When perovskite-type NaTaO3 ((001) film at -3% biaxial strain, space group Pna21, pseudocubic axes a ≤ b) is calculated with r2SCAN+rVV10 (remark: not checked against measurements), the unit-cell dimension a is 3.751 angstrom, the lattice constant b is 3.751 angstrom, the lattice parameter c is 3.935 angstrom, the cell volume divided by the number of formula units is 55.38 Å3 and the average bond angle at the anions bridging octahedra is 152.0 degrees.
We ran HSE06 ΔSCF on r2SCAN+rVV10 geometries on a C atom (in C3H8HfN; bonded to 2 H, N and C) of the adsorbed product of the step O-H* + (O)2Hf(NEtMe)2* → (O)3Hf(NEtMe)* + HNEtMe (earlier: Hf(NEtMe)4 binds at O-H and loses NEtMe as HNEtMe, then the grafted group loses NEtMe as HNEtMe to another O-H) on hydroxylated monoclinic HfO2(-111), with 2.3 terminal OH and 2.3 bridging OH per nm² (coverage 0.76 per nm²) (remark: its lab check passed, but had no case like this; the product may have lower forms) and found that its C 1s core-electron binding energy (CEBE) from the adsorbate-free substrate's vacuum level on a scale anchored to one measured line is 290.90 eV.
When the gas-phase ligand exchange WH2Cp2 + Al(CH3)2Cl → WHCp2Cl + AlH(CH3)2 is calculated with ωB97X-D3(BJ), the entropy of activation at 298 K with respect to the free reactants (singlet channel, 1 bar standard state) is -188.2 J/(mol K) and the zero-point vibrational energy contribution to the enthalpy of activation from separated reactants along the singlet path is 0.7 kJ/mol.
When Bi on Si's site next to interstitial N in diamond cubic Si in Fd-3m (charge +1, Cs symmetry, local vibrational mode: the highest of 3) is calculated with PBEsol at r2SCAN's lattice, the harmonic mode frequency ω (64-site supercell, Brillouin zone sampled at one point) is 942 cm^-1.
We ran scalar-relativistic r2SCAN on the Y + Pb system (two neutral atoms in free space) (spin treatment: unrestricted, state: lowest found) and found that its ⟨S^2⟩ at 0.35 Å separation is 0.75, its ⟨S^2⟩ at 0.4 Å separation is 3.78, its ⟨S^2⟩ at 0.45 Å separation is 15.75, its ⟨S^2⟩ at 0.5 Å separation is 4.67, its ⟨S^2⟩ at 0.6 Å separation is 3.77 and its ⟨S^2⟩ at 0.7 Å separation is 0.75.
When gaseous GeCl2(NCMe) (name: (acetonitrile)dichlorogermanium) is calculated with binary-encounter-Bethe (BEB) theory on Hartree-Fock orbitals with an ωB97M-V threshold (remark: not checked against measurements), the σ_max (total electron-impact ionization) is 15.9 Å² and the electron energy at which the ionization cross section peaks is 69 eV.
When Mo(cyclo-CCHCHCHCH)(CO)2(NO)* → Mo(CO)2(NO)* + cyclo-CCHCHCHCH* on Mo(111) is calculated with r2SCAN+rVV10//rev-vdW-DF2 (remark: this method puts whole depositions too far uphill), the ΔEr (each adsorbed species calculated separately) is -0.75 eV.
We ran scalar-relativistic Hartree-Fock on the Be + Mn system (two neutral atoms in free space) (lowest-energy electronic solution found, vs. two non-interacting atoms) (remark: not checked against measurements) and found that its pair potential V(r) at r = 0.8 Å is 53.05 eV, its pair potential V(r) at r = 0.9 Å is 33.83 eV, its pair potential V(r) at r = 1 Å is 22.67 eV, its pair potential V(r) at r = 1.1 Å is 16.10 eV, its pair potential V(r) at r = 1.2 Å is 11.99 eV and its pair potential V(r) at r = 1.3 Å is 9.196 eV.
We ran DD-PBE0 on r2SCAN+rVV10 geometries on a (100) superlattice of anatase TiO2 and HfO2 (1 and 1 cation planes in turn, stress-free, space group P21/m) (remark: not checked against measurements) and found that its calculated energy band gap is 4.32 eV.
When the Na + Xe system (two neutral atoms in free space) (spin treatment: unrestricted, state: lowest found) is calculated with scalar-relativistic r2SCAN, the N↑ − N↓ at 0.2 Å separation is 1, the N↑ − N↓ at 0.25 Å separation is 1, the N↑ − N↓ at 0.3 Å separation is 1, the N↑ − N↓ at 0.4 Å separation is 3, the N↑ − N↓ at 0.45 Å separation is 3 and the N↑ − N↓ at 0.5 Å separation is 3.
We ran detailed balance with unit sticking on optB88-vdW//rev-vdW-DF2 on Al(CH3)3 on Rh(111) (remark: the same calculation in rev-vdW-DF2 missed its lab check on binding energies) and found that its log10 k_des(200 °C) in s⁻¹ is -4.5, its log10 k_des(300 °C) in s⁻¹ is -0.6 and its log10 k_des(400 °C) in s⁻¹ is 2.1.
When Hf0.5Zr0.5O2 in the tetragonal P42/nmc structure with Y replacing 6.25% of the cations, charge-balanced by vacancies on 1.56% of the O sites (Hf15Zr15Y2O63 SQS supercell, one configuration, matched to the polar phase's (111) plane at -1% biaxial strain, own lowest-energy orientation) is calculated with HSE06 on r2SCAN+rVV10 geometries (remark: not checked against measurements; the tetragonal cell is distorted, and is tetragonal only on average), the calculated energy band gap (counting any defect levels) is 5.81 eV.
When an O atom (bonded to Ru, and to Zr of the surface; one of 2 alike) of intact adsorbed RuO4 on hydroxylated (-111) face of monoclinic-phase ZrO2 bearing 4.5 bridging OH groups per square nanometer (adsorbed at an areal density of 0.75/nm²) is calculated with PBEsol ΔSCF on r2SCAN+rVV10 geometries (remark: its lab check passed, but had no case like this; a bond of the surface opens; less sure, as electrons probably drifted into a level that the hole pulls down), the O 1s core-electron binding energy (CEBE) from the adsorbate-free substrate's vacuum level on a scale anchored to one measured line is 535.42 eV and the binding energy offset of the oxygen 1s photoemission peak from the substrate's own peak is 0.59 eV.
We ran ωB97M-V/SMD//B3LYP-D4 on the NbO(OH)2-NHNbO(OH)2 + HF/H3O⁺ reaction (aq, Nb–N cleavage, cluster model of oxidized Nb nitride surface) (3 extra explicit H2O, [preassociated etchant] = 1 M, via initial coordination of the entering group to the metal) (remark: this method missed its lab check; the metal has fewer neighbors than in many solids, so may react far more easily than its film; the metal may hold too few waters; ωB97M-V's barriers on metals are below measured ones; forms with a further bridge, which can be much lower, were left out) and found that its free energy of activation ΔG_act (25 °C, max. rise from reactants or any prior minimum) is 46.2 kJ/mol and its log10 k (Eyring, per bond, k in s⁻¹, 25 °C, 1 M preassociated etchant) is 4.7.
When the gas-phase dissociative ionization e⁻ + Bi(NMe2)2 → Bi(NMe2)⁺ + NMe2 + 2 e⁻ is calculated with B2GP-PLYP-D3(BJ)//ωB97X-D3(BJ) (remark: not checked against measurements; spin-contaminated), the thermochemical threshold at 0 K is 8.41 eV.
We ran DLPNO-CCSD(T)/CBS//B3LYP-D4 plus ωB97M-V/SMD solvation on the aqueous cleavage of the Si-C bond of Si(OH)F2-CH3 (a cluster model of a low-k organosilicate) by F⁻ (3 further explicit waters, etchant at 1 mol/L, associative path) (remark: this method missed its lab check) and found that its G_rel of the reactant complex (RC) at 25 °C, with the infinitely separated reactants set to zero is 23.5 kJ/mol, its G_rel of the 1st TS (forming Si–F bond, 25 °C, zero at separated reactants) is 27.8 kJ/mol, its free energy ΔG of the reaction intermediate referenced to infinitely separated reactants (adduct, 25 °C) is 14.7 kJ/mol, its Gibbs energy of the second transition state relative to the separated reactants (Si-O forms, Si-C breaks and H transfer, 25 °C) is 161.5 kJ/mol and its G(product complex) − G(separated reactants) at 25 °C is -92.4 kJ/mol.